compound; case; theory; remark; result
amorphous MoO₃ with an OH density of 4.1 nm⁻², as a model of native Mo oxide; "reaction [C4H12NSi]* + Ru(tmm)(CO)3 → [C4H12NSi]Ru(tmm)(CO)2* + CO (Ru(tmm)(CO)3 = tricarbonyl(trimethylenemethane)ruthenium) at a full inhibitor layer of bis(dimethylamino)dimethylsilane (bound by SiMe2(NMe2)2 + H* → SiC4H12N* + C2H7N; 2.0 per nm²), 10 Pa gas pressure, 1.46 nm² cell"; transition-state theory on optB88-vdW//r2SCAN+rVV10; "not checked against measurements; an unconfirmed saddle; one patch of a glass that a learned potential made; with estimated vibrations"; "log10(net TOF / s⁻¹) at 150 °C, without competing reactions -12.8; log10(net TOF / s⁻¹) at 250 °C, without competing reactions -10.5; log10(net TOF / s⁻¹) at 350 °C, without competing reactions -8.8"
OH-terminated amorphous Al₂O₃ (7.2 OH nm⁻²); "reaction O-[C4H11Si]* + MoO2Cl2 → O-MoOCl2(O[C4H11Si])* at a full inhibitor layer of butylsilane (bound by SiH3(nBu) + H* → SiC4H11* + H2; 2.7 per nm²), 10 Pa gas pressure, 1.11 nm² cell"; transition-state theory on rev-vdW-DF2//r2SCAN+rVV10; "not checked against measurements; from a constrained structure, not a true saddle; one patch of a glass that a learned potential made; the product can fall back, so it assumes a further step that takes 1 s; the slab has a lower form; with estimated vibrations"; "log10(net TOF / s⁻¹) at 250 °C, without competing reactions -5.1; log10(net TOF / s⁻¹) at 400 °C, without competing reactions -7.2; log10(net TOF / s⁻¹) at 550 °C, without competing reactions -8.4"
hydroxylated monoclinic ZrO2(-111), with 4.5 bridging OH per nm²; "reaction O-H* + Zr(NMe2)4 → O-Zr(NMe2)3* + HNMe2 (Zr(NMe2)4 = tetrakis(dimethylamido)zirconium) at a full inhibitor layer of butanethiol (bound by BuSH + OH* → C4H9S* + H2O; 3.0 per nm²), 1.33 nm² cell, gas at 10 Pa"; transition-state theory on ωB97M-V//r2SCAN+rVV10; "not checked against measurements; an unconfirmed saddle; other bonds change too; the true top may be higher; with estimated vibrations"; "log10(net TOF / s⁻¹) at 150 °C, without competing reactions 4.2; log10(net TOF / s⁻¹) at 250 °C, without competing reactions 3.0; log10(net TOF / s⁻¹) at 350 °C, without competing reactions 1.1"
β-Si3N4(0001) with 6.0 OH and 6.0 NH per nm², carrying the product of O-H* + Ru(PhEt)(Et-chd) → O-Ru(PhEt)(Et-chd·H)*; reaction Ru(PhEt)(Et-chd·H)* + H2 → Ru(Et-chd·H)(H2)* + PhEt (with further changes of bonds), 10 Pa gas pressure, 1.50 nm² cell; transition-state theory on rev-vdW-DF2//r2SCAN+rVV10; "not checked against measurements; a lower path may exist; from a constrained structure, not a true saddle; other bonds change too; the ligand could probably leave far faster unaided; the slab has a lower form; with estimated vibrations"; "log10(net TOF / s⁻¹) at 150 °C, without competing reactions -10.5; log10(net TOF / s⁻¹) at 250 °C, without competing reactions -7.9; log10(net TOF / s⁻¹) at 350 °C, without competing reactions -6.2; log10(net TOF / s⁻¹) at 450 °C, without competing reactions -4.9"
OH-terminated amorphous HfO₂ (6.7 OH nm⁻²); "reaction O-H* + Hf(NMe2)4 → O-Hf(NMe2)3* + HNMe2 (Hf(NMe2)4 = tetrakis(dimethylamido)hafnium) at a full inhibitor layer of benzotriazole (bound by benzotriazole + OH* → C6H4N3* + H2O; 4.2 per nm²), 10 Pa gas pressure, 1.19 nm² cell"; transition-state theory on ωB97M-V//r2SCAN+rVV10; "not checked against measurements; a higher saddle may lie on the way; a surface atom is drawn up, over an unknown barrier; an unconfirmed saddle; one patch of a glass that a learned potential made; with estimated vibrations"; "log10(net TOF / s⁻¹) at 150 °C, without competing reactions -36.1; log10(net TOF / s⁻¹) at 250 °C, without competing reactions -30.3; log10(net TOF / s⁻¹) at 350 °C, without competing reactions -26.3"
O-precovered W(110) (θ = 0.5 ML, threefold hollows, 2×1 structure); reaction Ru(tmm)(CO)3 → Ru(CO)3* + tmm* (Ru(tmm)(CO)3 = tricarbonyl(trimethylenemethane)ruthenium), 10 Pa gas pressure, 1.13 nm² cell; transition-state theory on optB88-vdW//r2SCAN+rVV10; "r2SCAN+rVV10 missed its lab check on sticking probabilities; a bond of the adsorbed molecule is much longer than in the gas; a lower, reacted state exists; a structure isn't fully relaxed; the saddle covers only part of the step; the saddle may be that of another motion; with estimated vibrations"; "log10(net TOF / s⁻¹) at 150 °C, without competing reactions -4.2; log10(net TOF / s⁻¹) at 250 °C, without competing reactions -3.9; log10(net TOF / s⁻¹) at 350 °C, without competing reactions -3.7; log10(net TOF / s⁻¹) at 450 °C, without competing reactions -3.5"
NH₂/H-terminated Si(100)-(2×1) (one of each per dimer, all NH₂ on the same side of the dimer row); reaction N-H* + Ru(dmbd)(CO)3 → N-Ru(CO)3(dmbd·H)* (Ru(dmbd)(CO)3 = tricarbonyl(2,3-dimethylbutadiene)ruthenium), 10 Pa gas pressure, 1.18 nm² cell; transition-state theory on rev-vdW-DF2//r2SCAN+rVV10; "this method missed its lab check on sticking probabilities; a lower path may exist; the product can fall back, so it assumes a further step that takes 1 s; with estimated vibrations"; "log10(net TOF / s⁻¹) at 150 °C, without competing reactions -22.2; log10(net TOF / s⁻¹) at 250 °C, without competing reactions -20.7; log10(net TOF / s⁻¹) at 350 °C, without competing reactions -19.8; log10(net TOF / s⁻¹) at 450 °C, without competing reactions -19.0"
α-cristobalite SiO2(101) with 4.9 Si-H per nm²; reaction Si-H* + Hf(MeCp)2Me(OMe) → Si-Hf(MeCp)2(OMe)* + CH4 (Hf(MeCp)2Me(OMe) = methoxo(methyl)bis(methylcyclopentadienyl)hafnium), 1.63 nm² cell, gas at 10 Pa; transition-state theory on HSE06-D3(BJ)//r2SCAN+rVV10; "r2SCAN+rVV10 missed its lab check on sticking probabilities; with estimated vibrations"; "log10(net TOF / s⁻¹) at 150 °C, without competing reactions -17.0; log10(net TOF / s⁻¹) at 250 °C, without competing reactions -14.6; log10(net TOF / s⁻¹) at 350 °C, without competing reactions -12.9; log10(net TOF / s⁻¹) at 450 °C, without competing reactions -11.7"
clean (111) facet of Cu; "reaction MoO2(acac)2 → C10H13MoO6* + H* (by C-H scission; MoO2(acac)2 = bis(acetylacetonato)dioxomolybdenum), 10 Pa gas pressure, 1.48 nm² cell"; transition-state theory on r2SCAN+rVV10; "this method missed its lab check on sticking probabilities; assumes that the H is carried off; from a constrained structure, not a true saddle; with estimated vibrations"; "log10(net TOF / s⁻¹) at 150 °C, without competing reactions 2.2; log10(net TOF / s⁻¹) at 250 °C, without competing reactions 3.7; log10(net TOF / s⁻¹) at 350 °C, without competing reactions 4.0; log10(net TOF / s⁻¹) at 450 °C, without competing reactions 4.0"
bare Pt(111); "reaction C6H17N2Si* + H2O → SiMe2(NMe2)2 + OH* at a full inhibitor layer of bis(dimethylamino)dimethylsilane (bound by SiMe2(NMe2)2 → SiC6H17N2* + ½ H2; 1.2 per nm²), 1.67 nm² cell, gas at 10 Pa"; transition-state theory on optB88-vdW//r2SCAN+rVV10; "r2SCAN+rVV10 missed its lab check on layers' densities and losses; the loss may only thin the layer"; "log10(net TOF / s⁻¹) at 150 °C, without competing reactions -13.2; log10(net TOF / s⁻¹) at 250 °C, without competing reactions -10.5; log10(net TOF / s⁻¹) at 350 °C, without competing reactions -8.5; log10(net TOF / s⁻¹) at 450 °C, without competing reactions -7.1"
clean (0001) facet of Ru; "reaction TiBr4 → TiBr3* + Br* at a full inhibitor layer of (dimethylamino)trimethylsilane (bound by SiMe3(NMe2) → SiC5H14N* + ½ H2; 1.9 per nm²), less one molecule per cell,, 10 Pa gas pressure, 1.57 nm² cell"; transition-state theory on r2SCAN+rVV10; "not checked against measurements; an unconfirmed saddle; other bonds change too; the inhibitors move aside, over an unknown barrier; the product can fall back, so it assumes a further step that takes 1 s; with estimated vibrations"; "log10(net TOF / s⁻¹) at 250 °C, without competing reactions -2.8; log10(net TOF / s⁻¹) at 400 °C, without competing reactions -2.1; log10(net TOF / s⁻¹) at 550 °C, without competing reactions -1.6"
TiN(111), with a full layer of O in the places of the next N, and H on one O in three, carrying the product of O-H* + Mo(MeCp)(CO)2(NO) → O-Mo(CO)2(NO)* + MeCpH; reaction Mo(CO)2(NO)* + H2 → Mo(CO)(NO)(H2)* + CO, 10 Pa gas pressure, 0.93 nm² cell; transition-state theory on r2SCAN+rVV10; "not checked against measurements; a higher saddle may lie on the way"; "log10(net TOF / s⁻¹) at 150 °C, without competing reactions -15.0; log10(net TOF / s⁻¹) at 250 °C, without competing reactions -11.6; log10(net TOF / s⁻¹) at 350 °C, without competing reactions -9.3; log10(net TOF / s⁻¹) at 450 °C, without competing reactions -7.6"